r²SCAN run on In2AuLa2 (C2/m) finished: elastic tensor component C44 = 36.0 GPa, elastic tensor component C55 = 23.6 GPa, elastic tensor component C66 = 23.1 GPa, elastic tensor component C15 = 2.4 GPa, elastic tensor component C25 = 3.6 GPa, elastic tensor component C35 = -0.2 GPa